A neutral Ca vacancy in CaAg2Si2 in I4/mmm (25-atom cell) was studied in r2SCAN, where its mean outward shift of the defect site's first shell of neighbours equals -0.009 Å and its largest shift of a host atom equals 0.025 Å.